First-principles data

When Sn substituting for As in BaZrAs2O8 (C2/m) (1 in 8) is calculated with r²SCAN+rVV10 (remark: doubtful: it includes the strain energy of another functional's geometry), the substitution energy E_sub is 2.58 eV.